Computed values

At the PET-OMat-S (machine-learned potential) level, neutral antisite Zn on the Cu sublattice (site 2 of 2) in ZnCu6Ge (P-6m2) (24-atom supercell, elemental reference states) shows a ΔEf of -0.01 eV.
According to MACE-MPA-0 (machine-learned potential), a neutral Zr interstitial in ZrP2 (Pnma) (24-atom cell, P-rich) has a ΔEf of 6.80 eV.
At the DFT (PBE) level, a neutral P-on-Be antisite in K4BePAs (R3m) (28-atom cell, from the pure elements) shows a ΔEf of 0.38 eV.
According to DFT (LDA), a neutral O-site vacancy (next to 1 Ge and 2 Sn) in SnGeO4 (Pnc2) (24-atom supercell, elemental reference states) has a ΔEf of 4.17 eV.
According to DFT (PBE), a neutral H interstitial defect in Si5C4Ge (I-4) (40-atom supercell, elemental reference states) has a ΔEf of 1.75 eV.
According to DFT (PBE), a neutral Sb self-interstitial in BiSb3SeTe5 (Cm) (30-atom supercell, elemental reference states) (remark: doubtful: it includes the strain energy of another functional's geometry) has a ΔEf of 2.50 eV.
At the DFT (LDA) level, a neutral Ge-site vacancy (site 2 of 2) in GeSi4 (Cm) (supercell of 30 atoms, under silicon-rich conditions) (remark: doubtful: it includes the strain energy of another functional's geometry) shows a ΔEf of 3.66 eV.
At the DFT (LDA) level, a neutral C interstitial in Si4GeC3 (P-43m) (32-atom cell, from the pure elements) (remark: doubtful: it includes the strain energy of another functional's geometry) shows a ΔEf of 1.76 eV.
According to MACE-MPA-0 (machine-learned potential), a neutral Si-site vacancy (site 5 of 5) in SnSi5C6 (P3m1) (36-atom supercell, elemental reference states) has a ΔEf of 5.83 eV.
At the DFT (LDA) level, a neutral Ba-site vacancy in Pt2SrBaAs2 (P-3m1) (24-atom supercell, elemental reference states) (remark: doubtful: it includes the strain energy of another functional's geometry) shows a ΔEf of 4.84 eV.
At the WC level, a neutral N interstitial defect in Sn6CuAu5 (R-3) (24-atom supercell, elemental reference states) (remark: doubtful: it includes the strain energy of another functional's geometry) shows a ΔEf of 1.62 eV.
At the MACE-MPA-0 (machine-learned potential) level, a neutral O-site vacancy (next to 2 Hf and 1 Zr) in TiZrHf2O8 (Pm) (24-atom supercell, elemental reference states) shows a ΔEf of 5.13 eV.
According to DFT (r2SCAN), neutral antisite Mo on the As sublattice (next to 2 Hf and 4 Mo) in MoHfAs2 (Imm2) (36-atom supercell, elemental reference states) (remark: doubtful: it includes the strain energy of another functional's geometry) has a ΔEf of 3.22 eV.
According to PET-MAD-S 1.6 (machine-learned potential), neutral antisite In on the Ta sublattice in SnInTa6 (Pm-3) (32-atom supercell, elemental reference states) has a ΔEf of 0.63 eV.
According to DFT (LDA), a neutral Ti-site vacancy in TiZrN (Pmn2_1) (24-atom supercell, elemental reference states) (remark: doubtful: it includes the strain energy of another functional's geometry) has a ΔEf of 4.27 eV.
At the DFT (PBE) level, neutral antisite Pb on the Si sublattice (site 4 of 4) in PbSi4C5 (R3m) (30-atom supercell, elemental reference states) shows a ΔEf of 3.85 eV.
At the rev-vdW-DF2 level, a neutral S self-interstitial in CdPbSSe (R3m) (28-atom supercell, elemental reference states) shows a ΔEf of 0.97 eV.
According to LAK, a neutral H self-interstitial in H2InCrO4 (Pm) (32-atom supercell, elemental reference states) (remark: doubtful: it includes the strain energy of another functional's geometry) has a ΔEf of 1.83 eV.
According to DFT (LDA), a neutral C-site vacancy (next to 2 B and 2 C) in BC2N (Pmm2) (32-atom supercell, elemental reference states) (remark: doubtful: it includes the strain energy of another functional's geometry) has a ΔEf of 5.76 eV.
According to DFT (PBEsol), a neutral N vacancy (site 2 of 4) in alpha-Si3N4 (P31c) (28-atom cell, Si-rich) has a ΔEf of 3.55 eV.
According to DFT (PBEsol), a neutral Ag-site vacancy (next to 8 Ag and 4 Sn) in SnInAg6 (P4/mmm) (32-atom supercell, elemental reference states) (remark: doubtful) has a ΔEf of 0.57 eV.
According to DFT (PBEsol), a neutral Zr-site vacancy in C15 Ni2Zr (supercell of 24 atoms, under nickel-rich conditions) (remark: doubtful: it includes the strain energy of another functional's geometry) has a ΔEf of 0.24 eV.
According to DFT (PBE), a neutral H interstitial defect in TiHfPb2O6 (I4mm) (30-atom supercell, elemental reference states) has a ΔEf of 1.35 eV.
According to DFT (r2SCAN), a neutral S vacancy in BaS2 (C2/c) (24-atom cell, S-rich) has a ΔEf of 0.96 eV.
At the DFT (PBE) level, a neutral Nb vacancy in TaNbC (C2/m) (under +1.5% of biaxial strain in the (11-20) plane, 24-atom cell, from the pure elements) shows a ΔEf of 4.72 eV.
At the PET-OMat-S (machine-learned potential) level, a neutral P vacancy (site 2 of 3) in B3Al3P5As (Pmm2) (24-atom cell, from the pure elements) shows a ΔEf of 2.75 eV.
At the SCAN level, neutral antisite Mo on the Nb sublattice in MoNbSe4 (P-6m2) (24-atom supercell, elemental reference states) (remark: doubtful: it includes the strain energy of another functional's geometry) shows a ΔEf of 0.53 eV.
According to rev-vdW-DF2, a neutral Mo self-interstitial in Mo2S2SeTe (P3m1) (24-atom supercell, elemental reference states) (remark: doubtful: the cells may differ in a second way, such as a distortion that only some of them made, so their differences needn't come from the stated change) has a ΔEf of 3.47 eV.
At the SevenNet-l3i5 (machine-learned potential) level, a neutral W-site vacancy in WSiC2 (P6_3mc) (32-atom supercell, elemental reference states) shows a ΔEf of 2.60 eV.
According to LAK, a neutral S-site vacancy (site 3 of 4) in ZnS (R3m) (supercell of 32 atoms, under zinc-rich conditions) (remark: doubtful: it includes the strain energy of another functional's geometry) has a ΔEf of 1.60 eV.
According to optB88-vdW, a neutral F interstitial in 2H-WSe2 (P63/mmc) (under +2.4% of biaxial strain in the (0001) plane, 24-atom cell, Se-rich) (remark: doubtful: it includes the strain energy of another functional's geometry) has a ΔEf of 0.06 eV.
At the optB88-vdW level, neutral antisite Ta on the Sc sublattice in Al3Ta2Sc2 (Cmmm) (28-atom supercell, elemental reference states) (remark: doubtful: it includes the strain energy of another functional's geometry) shows a ΔEf of 0.47 eV.